Computed values

Crystal; Space group; Case; Theory; Remark; Result
boundary diffusion of Pt in fcc Ir along the Σ11 (113)[1-10] symmetric tilt boundary; -; -; r2SCAN; this method missed its lab check; "Pt–V pair migration energy along [1-10] (Ir sites) 1.37 eV; Pt–V pair migration energy along [33-2] (Ir sites) 2.44 eV"
OCH3-terminated α-cristobalite SiO2(101) (4.9 OCH3/nm²); -; "surface O atom (bonded to H and Si; donating an H bond to O; 1.2 Å below the adsorbate-free surface's top heavy atom) beside reacted H2O (split into CH4O (with CH3 from the slab, with no bond to the surface) and H (on O)), at a coverage of 0.61/nm²"; HSE06 ΔSCF on r2SCAN+rVV10 geometries; "its lab check passed, but had no case like this; other products may be lower"; "binding energy Eb of the oxygen 1s level with respect to the vacuum level of the surface without adsorbates (calibrated to one measured line) 536.59 eV; ΔEB(O 1s) relative to the substrate line -0.21 eV"
reaction Ni(CH2CHCH2)(Cp)* → Ni(CH2CHCH)(Cp)* + H* on Al/Ni-terminated NiAl(110) precovered with 22.4 Ni per nm²; -; in-plane cell area 0.94 nm²; RPBE//rev-vdW-DF2; "the surface itself rearranges; the layer rearranges into a higher form than its reference, and a lower one may exist; only an estimate, as no saddle converged"; transition-state level on the energy profile, with the gas-phase reactant as zero -0.88 eV
the reaction cyclo[CH2CH2CH2CHCH]* → cyclo[CH2CH2CHCHCH]* + H* on Al/Ru-terminated RuAl(110); -; -; harmonic transition-state theory on r2SCAN+rVV10//rev-vdW-DF2; "the same calculation in rev-vdW-DF2 missed its lab check on barriers; the slab's lower magnetic state isn't used"; "log10 of the forward rate constant in s⁻¹ at 200 °C 11.2; log10 of the forward rate constant in s⁻¹ at 300 °C 11.5; log10 of the forward rate constant in s⁻¹ at 400 °C 11.8; base-10 logarithm of the per-site reverse rate constant in s⁻¹ at 300 °C and unit coverages 6.9; reactive sticking coefficient at 300 °C (log10) 0.0"
polar orthorhombic hafnium dioxide; No. 29; complex formed by substitutional F on the O site and substitutional Ti on the Hf site (FO–TiHf), charge -1, spin 1, on the O site with 3 Hf at a mean 2.10 Å, about C1 symmetry, nucleus: F with 1 Ti at 2.20 Å, 2 Hf at 2.20 to 2.23 Å and 1 O at 2.45 Å, part of the defect, 2.2 Å from the atom with the most spin; PBEsol on HSE06 geometries; the electron may be partly the host's own; local spin population from Voronoi analysis 0.035 electrons
clean Si(001)-(2×1) surface; -; band of the wag of NH2 bonded to Si (one mode per cell) at the reacting site after the step NH3(g) → NH2* + H* (at the two atoms of one dimer (bare Si and bare Si)), in-plane cell area of 2.4 nm²; PBEsol; "not checked against measurements; the product may have lower forms"; surface-normal component of the infrared intensity per cell 0.0 km/mol
(CH3)2NNH2 adsorbed on Rh(111) precovered with 1.9 (EtCp) per nm²; -; 1.57 nm² cell; rev-vdW-DF2; this method missed its lab check on clean surfaces; adsorption energy ΔE_ads (exothermic negative) -1.18 eV
Ru(0001) without adsorbates; -; one impact of a neutral 25 eV Ar atom, 0° off normal, aimed 0.1 Å from the uppermost Ru, initial line of flight 0.10 Å from top Ru and 1.48 Å from Ru at depth 2.0 Å, T_sub = 0 K, depth w.r.t. the uppermost host atom (+ below, − above); r2SCAN molecular dynamics; one trajectory, not a mean; potential energy gain after 583.9 fs 5.79 eV
V2AlC; P63/mmc; B trapped at a vacancy of C, B next to 6 V, including the vacancy's formation, B taken from α-rhombohedral B, removed C referred to the pure element; RPBE on rescaled r2SCAN geometries; not checked against measurements; solution energy E_sol excluding zero-point energy 0.72 eV
4H-SiC; P63mc; Mg on Si's site next to a vacancy of Si, on the quasi-cubic site of Si and the quasi-cubic site of Si, net spin 0 μB at charge 0 and 1 μB at charge -1, in a metastable form at charge -1; HISS; "the same atoms are lower as another defect; the spin is unsure; may be a broken-symmetry spin state; from an extrapolated curve; such barriers missed their lab check, and real ones can be far lower"; classical hole capture barrier at charge -1 from the configuration coordinate diagram 1.43 eV
clean wurtzite ZnO(10-10); -; "C atom (in C2H6N; bonded to 3 H and N; one of 2 alike) of the adsorbed product of the step Sn(NMe2)4 → Sn(NMe2)3* + NMe2*, at a coverage of 0.75/nm²"; r2SCAN on r2SCAN+rVV10 geometries; the product may have lower forms; "ground-state QTAIM charge of C 0.30 e; atoms-in-molecules (AIM) charge on C with the core vacancy present and its charge counted -0.77 e; change in adsorbate Bader electron population from the ground state to the core-hole state (overestimates electron transfer) 0.21"
antiparallel MgCl2/PtS2 heterobilayer (MgCl2 on top) sliding from AbC AcB to AbC BaC stacking; -; sites labeled bottom to top, uppercase for anions and lowercase for cations, strained to the same lattice parameter; LDA; "not checked against measurements; the LDA lacks long-range dispersion"; interlayer adhesion energy in AbC AcB stacking 7.92 meV Å⁻²
clean AlN(10-10) surface; -; "Cl atom (in Cl2HSi; bonded to Si) of reacted SiHCl3 (split into Cl2HSi (on Al and N) and Cl (on Al)), at a coverage of 1.08/nm²"; r2SCAN+rVV10; other products may be lower; "r(Cl-Si) 2.04 Å; height relative to the topmost heavy atom of the surface before adsorption 3.0 Å"
hafnium zirconate; No. 7; complex formed by substitutional N on the O site and substitutional Sc on the Hf site (NO–ScHf), polar orthorhombic phase, Hf and Zr in alternate (001) planes, charge +1, spin 1/2, on the O site with 2 Hf and 1 Zr at a mean 2.11 Å, about C1 symmetry, nucleus: N with 1 O at 1.39 Å, 1 Sc at 2.08 Å and 1 Zr at 2.21 Å, part of the defect and with the most spin; PBEsol on HSE06 geometries; -; "isotropic hyperfine parameter A_iso of ¹⁴N 18.4 MHz; ¹⁴N anisotropic hyperfine constant b (A∥ = a + 2b) 35.4 MHz; ¹⁴N nuclear quadrupole coupling constant -6.71 MHz; local spin population from Voronoi analysis 0.704 electrons"
gaseous Co(CO)(NO)(SMe2); -; name: carbonyl(dimethyl sulfide)(nitrosyl)cobalt; binary-encounter-Bethe (BEB) theory on G0W0 levels//ωB97X-D3(BJ); "not checked against measurements; spin-contaminated"; "electron-impact total ionization cross section (TICS) at 8 eV 0.106 Å²; electron-impact total ionization cross section (TICS) at 10 eV 0.759 Å²; electron-impact total ionization cross section (TICS) at 12 eV 1.60 Å²; electron-impact total ionization cross section (TICS) at 15 eV 3.04 Å²; electron-impact total ionization cross section (TICS) at 20 eV 6.87 Å²; electron-impact total ionization cross section (TICS) at 30 eV 13.0 Å²"
amorphous InGaO_x (In/Ga = 1/5); -; "O atom (neighbours Ga at 1.83 Å (which has 4 O), Ga at 1.86 Å (4 O), In at 2.27 Å (5 O); 3.31 Å from the defect) at an O vacancy (charge 0; the missing O was bonded to 3 Ga; nearest metals Ga at 1.7 Å, Ga at 2.2 Å, Ga at 2.2 Å, Ga at 3.4 Å and Ga at 3.5 Å)"; HSE06 ΔSCF on r2SCAN geometries; "not checked against measurements; a learned potential made the glass; includes a lasting rearrangement of the glass"; O 1s XPS binding energy shift vs. the mean over O atoms in the defect-free film 0.27 eV
hexagonal gallium(III) nitride; -; complex formed by substitutional B on the Ga site and substitutional Fe on the Ga site (BGa–FeGa), charge +1, spin 3, about C1 symmetry, nucleus: N with 3 Ga at 1.93 Å, 3.83 Å from the atom with the most spin; PBEsol on HSE06 geometries; "a state with opposed spins is lower; not HSE06's ground state"; "isotropic hyperfine parameter A_iso of ¹⁴N 3.40 MHz; ¹⁴N anisotropic hyperfine constant b (A∥ = a + 2b) 4.72 MHz; ¹⁴N nuclear quadrupole coupling constant 2.89 MHz; local spin population from Voronoi analysis 0.621 electrons"
β-trisilicon tetranitride; -; substitutional P on the N site (PN), N(6h) site, charge -2, P displaced off the lattice site, without free-carrier scattering, 1e20 cm⁻³ defects, 300 K, single-mode RTA; r2SCAN + T-matrix and Boltzmann transport; "this method missed its lab check on dopants that give free carriers; the defect's scattering is probably a little low; this method makes the pure crystal's conductivity far too high"; "50% accumulation frequency of the lattice thermal conductivity 2.6 THz; phonon MFP Λ at κ_cum/κL = 50% 520 nm"
antipolar orthorhombic (Pbca) ZrO2 with La on 3.12% of the cation sites and H on 1.56% of the anion sites; -; stress-free, one quasi-random Zr31LaO63H cell; r2SCAN+rVV10; -; "ECN of La 7.0; average bond length of La 2.365 Å; ECN of Zr 6.8; average bond length of Zr 2.149 Å; ECN of O 3.4; average bond length of O 2.150 Å"
Cd-doped wurtzite ZnO with Cd on 8.33% of cation sites; -; (0001) film under +3% biaxial strain, one quasirandom Zn44Cd4O48 supercell, lowest of the unconstrained polarization-reversal paths found, 48 f.u. reversed; r2SCAN; not checked against measurements; transition-state energy for polarization switching, relative to the initial polar state 45.2 meV per formula unit
hafnium orthosilicate; No. 141; complex formed by Si on the Hf site and interstitial H (Si(Hf)–H(i)), charge +1, atom: O with 2 Si at 1.67 to 1.69 Å and 1 Hf at 2.19 Å, 1.7 Å from the defect; r2SCAN; -; "O Bader charge q (ground state) -1.59 e; Bader charge difference Δq of O (defective minus pristine crystal) -0.11 e"
elementary step CH3C(CH)OH* → CH3C(CH)O* + H* at the Co/Si-terminated (110) surface of CoSi2; -; -; rev-vdW-DF2; -; "breaking O-H bond distance at the TS 1.38 Å; transition-state imaginary-mode wavenumber with immobile slab atoms, sign dropped 1035 1/cm; q_ads(TS), net Bader charge -1.06 e; ZPE correction to Ea,fwd -0.21 eV"
acetic acid adsorbed on GaAs(110), with one OH on each top Ga and one H on each top As; -; 0.74 intact molecules per nm²; r2SCAN+rVV10; the surface is metastable, as it has a lower form; "Bader net charge on the adsorbed molecule or its fragments -0.05 e; vacuum energy level shift on adsorption -0.10 eV"
hydroxylated α-Al2O3(0001) with 15.3 bridging OH/nm²; -; reaction O-H* + Ga2Cl6 → O-Ga2Cl5* + HCl (first ligand exchange), A = 1.37 nm² per surface cell; HSE06-D3(BJ)//r2SCAN+rVV10; "not checked against measurements; a bond of the adsorbed molecule has already changed"; E_ads before reaction (negative = bound) -2.73 eV